Calculated properties

HSE06@PBE run on MgZnTe2 (Pmc21), (110) surface, 11.6 Å film finished: ionization potential = 6.00 eV
DFT (PBEsol) run on TiHfCN (P4/mmm), neutral Ti vacancy, 32-atom cell, from the pure elements finished: formation energy = 4.85 eV
PET-MAD-S 1.6 (machine-learned potential) run on Ge5C (I-4m2), In replacing C (In_{C}), substitution level 1/5 finished: substitution energy = -2.62 eV
DFT (r2SCAN) run on HfSiTe (P4/nmm), (100)-oriented surface, film 9.1 angstroms in thickness (remark: doubtful: it includes the strain energy of another functional's geometry) finished: surface energy = 1.57 J/m²
DFT (PBEsol) run on Sn2GeSeTe2 (P3m1), (11-20) surface, 4.3 Å film (remark: doubtful: it includes the strain energy of another functional's geometry) finished: surface energy = 0.31 J/m²
r2SCAN+D3(BJ) run on WMoS2Se2 (Pm), 2D sheet, 1-layer finished: formation energy = -0.76 eV per atom
DFT (PBE) run on LaYTa2O8 (P2), P replacing O (P_{O}) (site 2 of 4), substitution level 1/16 finished: net spin moment of the cell = 1 μB, largest spin moment on one atom = 0.368 μB
PBE+D3(BJ) run on beta-H2CdO2, neutral O vacancy defect (Vac_{O}), -1.6% biaxial strain in the (0001) plane of the ordered structure, 45-atom supercell, referenced to the pure elements finished: formation energy = 3.26 eV